DFT results

- Rh [Fm3̄m, cubic], random substitution of rhodium by copper, 2.9 per 100 lattice sites: GGA-PBEsol minimum Cu–Cu nearest-neighbor distance 2.60 Å, minimum Cu–Rh nearest-neighbor distance 2.64 Å, minimum Rh–Rh nearest-neighbor distance 2.64 Å